At the transition-state theory on r2SCAN+rVV10 level, the reaction Ru(tmm)(CO)3 → Ru(tmm)(CO)2* + CO (Ru(tmm)(CO)3 = tricarbonyl(trimethylenemethane)ruthenium) at a full inhibitor layer of acetic acid (bound by AcOH + OH* → C2H3O2* + H2O; 3.4 per nm²) on amorphous SiO2 with 4.1 OH/nm² (1.45 nm² cell, gas at 10 Pa) (remark: not checked against measurements; from a constrained structure, not a true saddle; one patch of a glass that a learned potential made; the constraint may raise the top; the slab has a lower form; with estimated vibrations) shows a log10 of the prefactor of the reaction from the adsorbed state in s⁻¹ (250 °C) of 11.9 and a log10 of the rate constant of the reaction from the adsorbed state in s⁻¹ (250 °C) of -7.6.